Simulation summary

At the HISS level, a thin film exposing the (001) face of In2Zr (about 14 Å thick, with Sn for the outermost In) shows a density of states within about 0.2 eV of the Fermi energy of 0.388 states/eV per atom.
At the HSE06 level, the (100) surface of YRh3P (I4mm) (7.9 Å film) (remark: doubtful: it includes the strain energy of another functional's geometry) shows a surface formation energy of 1.7 J/m^2.
According to HSE06, a neutral scandium vacancy (site 2 of 2) in Al2ScN3 (No. 156) (48-atom cell) (remark: doubtful) has a total magnetic moment per cell of 3 Bohr magnetons.
According to r²SCAN, Hf3Zr2TiAg6 (Cmm2) has a mean Ti–neighbor distance (14 nearest neighbors) of 3.126 angstrom.
According to r²SCAN, the (100) surface of Ni5CoRh4 (No. 12) (19.1 Å film) has a surface formation energy of 2.3 J/m^2.
At the PBEsol+D3(BJ) level, a neutral lanthanum vacancy (next to 1 Ge, 3 Se and 2 Si) in La6SiGe2Se3 (No. 12) (36-atom cell, from the pure elements) (remark: doubtful: it includes the strain energy of another functional's geometry) shows a defect formation enthalpy ΔH_f of 5.6 eV.
At the rVV10 level, SnPbSe2 (No. 160) (remark: doubtful) shows a harmonic average of the effective mass of holes over crystal directions of 0.297 mₑ.
At the rVV10 level, a sheet of Cu2Bi2O2SSe (P4mm) (2 layers) (remark: doubtful) shows a vacuum work function of 6.1 eV.